Simulation summary

compound; space group; system; theory; remark; surface energy per unit area [J m-2]
sodium platinum hydride (Na2PtH6); Fm-3m; (110)-oriented surface, 10.2 Å thick film; PBEsol; -; 0.28
CsBaI3; Pnma; (100) surface, 9.1 Å film; PBEsol; -; 0.12
NbSiC2; R3m; (11-20)-oriented surface, 4.8 Å thick film; PBE; doubtful: it includes the strain energy of another functional's geometry; 1.80
Ca2N; R-3m; (10-11) surface, 9.1 Å film; LDA; doubtful: it includes the strain energy of another functional's geometry; 0.75